Compound; Space group; Case; measured; Functional; Remark; Result
BaIn₂F₈; C2/m; -; -; HSE06; -; calculated band gap 6.13 eV
NdPt₄Hg(111); F4̄3m; -; -; RPA, on RPBE's structures; -; "adsorption energy of H in the RPA -0.61 eV; adsorption energy of CO in the RPA -1.68 eV; adsorption energy of H less that of CO in the RPA 1.08 eV"
TiNb₂Mo; Fm3̄m; -; -; r2SCAN; -; bulk modulus 173 GPa
YC; C2/m; -; -; rev-vdW-DF2; -; "barrier to sliding 9.80 meV/Å²; barrier to sliding, at the harder gap if there are two 9.80 meV/Å²"
Cd₁₅Be₈PdO₂₄(010); P1; -; -; r2SCAN; may be polar; surface energy 0.97 J/m2
Ca₃Sb₂Te₂S₄; R3̄m; -; -; r2SCAN+rVV10; -; "elongation of the equilibrium shape 1; flatness of the equilibrium shape 3.63; share of the equilibrium shape on its main form of face 63 %; mean surface energy of the equilibrium shape 0.30 J/m²; formation energy of a 5 nm particle -1.323 eV per atom; sphericity of the equilibrium shape 0.66"
Ca₄Ga₂N(103); I4₁/amd; -; -; r2SCAN; -; work function 2.43 eV
Al₂HfO₅; Cmcm; Cuᵢ defect; -; r2SCAN, against HSE06's band edges; -; "defect's donor level, below the conduction-band bottom 1.78 eV; defect's deepest level, from the nearer band edge 2.59 eV; defect's acceptor level, above the valence-band top 5.03 eV"
SrPd₅Sn₃; Pnma; -; -; r2SCAN; -; "density 9.02 g/cm³; energy above competing phases -4 meV/atom; cohesive energy 4.20 eV/atom; states at Fermi level 0.41 per eV per atom"
chalcopyrite LiInSe₂; I4̄2d; -; LiInSe2 (Pna21): band gap 2.85 eV; HSE06; -; calculated least direct gap 2.61 eV
Ga₂Al₃O₈; C2/m; neutral v(O) defect, O-rich; -; PBEsol; -; defect formation energy -0.34 eV
ScPd₇Ge₂; I4/mmm; Hᵢ defect; -; r2SCAN; -; "binding energy of one added H atom -0.07 eV; volume that one added H atom takes up 1.7 Å³; change of the cell's net moment with one H atom added 0.00 μB"
CoNi₃Si₄; P2₁/m; -; -; r2SCAN; -; bulk modulus 190 GPa
rock-salt SrTe; Fm-3m; -; -; HSE06 with spin-orbit coupling where it matters, at 300 K; -; density-of-states mass of the holes in HSE06 0.75 mₑ
Sc₁₂ZrAl₃(114); P4/mmm; -; -; RPBE; on (114), next to Sc and Zr; energy of N2's fragments side by side in RPBE -5.67 eV
angelellite (Fe₄O₃(AsO₄)₂); -; neutral v(O) defect, O-rich; -; r2SCAN+U; -; defect formation energy 2.42 eV
CaLaMgTaO6; Pc; -; -; r2SCAN; -; net moment 0.00 μB/atom
Ho₂VO₄(PO₄); I4̄m2; -; -; HSE06; 4f levels left out; "calculated least direct gap 4.67 eV; calculated band gap with spin-orbit coupling 4.67 eV"
Bi₄Te₃Se₃; R3m; Cdᵢ defect; -; the study of a defect (r2SCAN+rVV10, against HSE06's band edges); -; "defect's formation energy in mid-gap, under the growth that favours it 0.28 eV; interstitial's formation energy in mid-gap, from its element -0.44 eV"
Sc₂Te₅O₁₃; P1̄; -; -; r2SCAN+rVV10; -; net moment 0.00 μB/atom
face-centered cubic Cd(100); -; -; Cd (phase not stated): mean surface energy 0.67 J/m² (573 K); r2SCAN+rVV10; -; surface energy 0.88 J/m2
ErCu₃Se₃; R3̄; no spin; -; r2SCAN; -; bulk modulus 69 GPa
YRh6As4; P-6m2; (20-21) surface; -; RPBE; -; adsorption energy of whole H2 in RPBE -0.68 eV
GdMn2Ge2; I4/mmm; -; -; r2SCAN; -; energy of formation -0.58 eV/atom